Calculated properties

According to r2SCAN-D4//ωB97X-D3(BJ), gaseous Co(NH2) (name: amidocobalt) (remark: not checked against measurements) has a vertical ionization energy of 7.41 eV, an adiabatic ionization energy of 7.27 eV, a vertical electron affinity of 0.93 eV, an adiabatic electron affinity of 0.98 eV and an anion vertical detachment energy of 1.00 eV.

According to r2SCAN-D4//ωB97X-D3(BJ), gaseous BMe2(AsH3) (name: (arsine)dimethylboron) (remark: not checked against measurements; the neutral has a lower form) has a vertical ionization energy of 5.99 eV, an adiabatic ionization energy of 5.54 eV and an adiabatic electron affinity (the anion is rearranged) of 3.22 eV.

At the B2GP-PLYP-D3(BJ)//ωB97X-D3(BJ) level, gaseous ZnEt(OSiMe3) (name: ethyl(trimethylsiloxo)zinc) (remark: not checked against measurements) shows a vertical ionization energy of 9.73 eV and an adiabatic ionization energy of 8.67 eV.

At the PBE0-D3(BJ)//ωB97X-D3(BJ) level, gaseous GaCl3(NMe3) (name: trichloro(trimethylamine)gallium) (remark: not checked against measurements) shows a vertical ionization energy of 10.30 eV, an adiabatic ionization energy (the cation is in loosely held pieces) of 8.88 eV, an adiabatic electron affinity of 0.54 eV and an anion vertical detachment energy of 2.12 eV.

According to CCSD(T)//ωB97X-D3(BJ), gaseous HfCl3 (name: hafnium trichloride) (remark: not checked against measurements) has a vertical ionization energy of 8.01 eV, an adiabatic ionization energy of 7.80 eV, a vertical electron affinity of 1.40 eV, an adiabatic electron affinity of 1.45 eV and an anion vertical detachment energy of 1.53 eV.

At the B2GP-PLYP-D3(BJ)//ωB97X-D3(BJ) level, gaseous Zr(CH2tBu)Cl3 (name: trichloro(neopentyl)zirconium) (remark: not checked against measurements) shows a vertical ionization energy of 9.51 eV, an adiabatic ionization energy (the cation is rearranged) of 8.60 eV, a vertical electron affinity of 0.59 eV, an adiabatic electron affinity of 1.14 eV and an anion vertical detachment energy of 1.64 eV.

At the PBE0-D3(BJ)//ωB97X-D3(BJ) level, gaseous RuH2(CO)3 (name: tricarbonyldihydridoruthenium) (remark: not checked against measurements) shows a vertical ionization energy of 9.38 eV, an adiabatic ionization energy (the cation is rearranged) of 7.83 eV, a vertical electron affinity of 1.43 eV, an adiabatic electron affinity of 1.74 eV and an anion vertical detachment energy of 1.97 eV.

At the B2GP-PLYP-D3(BJ)//ωB97X-D3(BJ) level, gaseous NBr (name: nitrogen monobromide) (remark: not checked against measurements) shows a vertical ionization energy of 10.89 eV, a vertical electron affinity of 0.70 eV, an adiabatic electron affinity (the anion is in loosely held pieces) of 1.28 eV and an anion vertical detachment energy (the anion is in loosely held pieces) of 3.20 eV.

According to CCSD(T)//ωB97X-D3(BJ), gaseous Ta(SH)2 (name: bis(sulfanyl)tantalum) (remark: not checked against measurements; a ground state's spin is unsure) has a vertical ionization energy of 7.51 eV, an adiabatic ionization energy (the cation is rearranged) of 6.08 eV, a vertical electron affinity of 1.22 eV, an adiabatic electron affinity of 1.37 eV and an anion vertical detachment energy of 1.64 eV.

According to PBE0-D3(BJ)//ωB97X-D3(BJ), gaseous W(OH) (name: hydroxotungsten) (remark: not checked against measurements; a ground state's spin is unsure) has a vertical ionization energy of 7.21 eV, an adiabatic ionization energy of 7.15 eV, a vertical electron affinity of 0.85 eV and an adiabatic electron affinity of 0.93 eV.

At the ωB97M-V//ωB97X-D3(BJ) level, gaseous SiFCl2Br (name: bromodichlorofluorosilane) shows a vertical ionization energy of 11.43 eV and an adiabatic ionization energy of 11.01 eV.

At the ωB97M-V//ωB97X-D3(BJ) level, gaseous Fe(OH) (name: hydroxoiron) (remark: not checked against measurements; a ground state's spin is unsure) shows a vertical ionization energy of 7.55 eV, an adiabatic ionization energy of 7.44 eV, a vertical electron affinity of 1.22 eV and an adiabatic electron affinity of 1.30 eV.